DFT results

Calculations on La₂PtSn₃ (space group Pmm2, #25) with r2SCAN meta-GGA yield an unscreened plasma frequency of 2.65 eV, an RMS Fermi velocity of 4.05 ×10⁵ m/s, an interconnect figure of merit ρλ of 31.5 ×10⁻¹⁶ Ω m², a minimum unscreened plasma frequency of 2.24 eV, an ωp,max of 2.95 eV and a resistivity–mean free path product along the best axis of 26.0 ×10⁻¹⁶ Ω m². Calculations on SrNb₄O₆ (space group P4/mmm, #123) with r2SCAN meta-GGA yield an unscreened plasma frequency of 3.06 eV, an RMS Fermi velocity of 4.77 ×10⁵ m/s, an interconnect figure of merit ρλ of 26.4 ×10⁻¹⁶ Ω m², a minimum unscreened plasma frequency of 0.60 eV, an ωp,max of 3.73 eV and a resistivity–mean free path product along the best axis of 17.9 ×10⁻¹⁶ Ω m². With r2SCAN meta-GGA, we obtain for Li₁₃Cd₃ (space group Amm2, #38) an unscreened plasma frequency of 4.75 eV, an RMS Fermi velocity of 6.49 ×10⁵ m/s, an interconnect figure of merit ρλ of 15.2 ×10⁻¹⁶ Ω m², a minimum unscreened plasma frequency of 4.52 eV, an ωp,max of 4.93 eV and a resistivity–mean free path product along the best axis of 14.5 ×10⁻¹⁶ Ω m². Calculations on Ta₃V₈Mo (space group P3m1, #156) with r2SCAN meta-GGA yield an unscreened plasma frequency of 2.95 eV, an RMS Fermi velocity of 3.06 ×10⁵ m/s, an interconnect figure of merit ρλ of 18.2 ×10⁻¹⁶ Ω m², a minimum unscreened plasma frequency of 1.98 eV, an ωp,max of 3.33 eV and a resistivity–mean free path product along the best axis of 14.3 ×10⁻¹⁶ Ω m². Calculations on Y₂Ag₄Zn₃ (space group Fmmm, #69) with r2SCAN meta-GGA yield an unscreened plasma frequency of 4.85 eV, an RMS Fermi velocity of 5.89 ×10⁵ m/s, an interconnect figure of merit ρλ of 13.3 ×10⁻¹⁶ Ω m², a minimum unscreened plasma frequency of 4.56 eV, an ωp,max of 5.24 eV and a resistivity–mean free path product along the best axis of 11.6 ×10⁻¹⁶ Ω m². With r2SCAN meta-GGA, we obtain for Rh₂Pt₄Cu₃ (space group C2/m, #12) an unscreened plasma frequency of 4.09 eV, an RMS Fermi velocity of 2.85 ×10⁵ m/s, an interconnect figure of merit ρλ of 9.86 ×10⁻¹⁶ Ω m², a minimum unscreened plasma frequency of 2.48 eV, an ωp,max of 5.53 eV and a resistivity–mean free path product along the best axis of 5.73 ×10⁻¹⁶ Ω m². With r2SCAN meta-GGA, we obtain for NbWIr2 (space group Pmmm) an unscreened plasma frequency of 7.46 eV, an RMS Fermi velocity of 7.22 ×10⁵ m/s, an interconnect figure of merit ρλ of 6.79 ×10⁻¹⁶ Ω m², a minimum unscreened plasma frequency of 7.35 eV, an ωp,max of 7.65 eV and a resistivity–mean free path product along the best axis of 6.19 ×10⁻¹⁶ Ω m². With r2SCAN meta-GGA, we obtain for Y₃N₂S (space group P3̄m1, #164) an unscreened plasma frequency of 3.90 eV, an RMS Fermi velocity of 7.36 ×10⁵ m/s, an interconnect figure of merit ρλ of 24.0 ×10⁻¹⁶ Ω m², a minimum unscreened plasma frequency of 2.06 eV, an ωp,max of 4.54 eV and a resistivity–mean free path product along the best axis of 17.8 ×10⁻¹⁶ Ω m². Calculations on TiTaMn₂ (space group P4/mmm, #123) with r2SCAN meta-GGA yield an unscreened plasma frequency of 5.48 eV, an RMS Fermi velocity of 5.63 ×10⁵ m/s, an interconnect figure of merit ρλ of 10.1 ×10⁻¹⁶ Ω m², a minimum unscreened plasma frequency of 5.46 eV, an ωp,max of 5.52 eV and a resistivity–mean free path product along the best axis of 9.91 ×10⁻¹⁶ Ω m². With r2SCAN meta-GGA, we obtain for MgPt6Cu (space group Fm-3m) an unscreened plasma frequency of 6.17 eV, an RMS Fermi velocity of 5.25 ×10⁵ m/s and an interconnect figure of merit ρλ of 7.54 ×10⁻¹⁶ Ω m². Calculations on Zr2Cr3Ru (space group Cmcm) with r2SCAN meta-GGA yield an unscreened plasma frequency of 2.33 eV, an RMS Fermi velocity of 2.28 ×10⁵ m/s, an interconnect figure of merit ρλ of 21.9 ×10⁻¹⁶ Ω m², a minimum unscreened plasma frequency of 2.17 eV, an ωp,max of 2.52 eV and a resistivity–mean free path product along the best axis of 18.5 ×10⁻¹⁶ Ω m². With r2SCAN meta-GGA, we obtain for LaHfAs2 (space group R-3m) an unscreened plasma frequency of 4.44 eV, an RMS Fermi velocity of 6.74 ×10⁵ m/s, an interconnect figure of merit ρλ of 17.5 ×10⁻¹⁶ Ω m², a minimum unscreened plasma frequency of 4.35 eV, an ωp,max of 4.49 eV and a resistivity–mean free path product along the best axis of 17.2 ×10⁻¹⁶ Ω m².